First-principles data

r2SCAN+D3(BJ) predicts that Zr2Nb2CN [P2/m] has a wavenumber of the lowest-lying optical phonon at the Brillouin zone centre (negative if imaginary) of 141.4 cm-1.

AM05 gives Ag<sub>2</sub>Au<sub>3</sub>In [P-6m2] an atomic volume of 17.7 A^3/atom.

r2SCAN predicts that AlNiY [P-62m] has an ab-plane electron-phonon resistivity at 300 K of 65.30 μΩ cm, a phonon resistivity ρ<sub>ph</sub> parallel to c at T = 300 K of 23.63 μΩ cm, an electron-phonon coupling constant λ of 0.561 and an electronic mean free path ℓ at 300 K of 3.293 nm.

HSE06 gives Au<sub>2</sub>CaSSiTe<sub>3</sub> [Cm] a calculated energy band gap of 1.24 eV.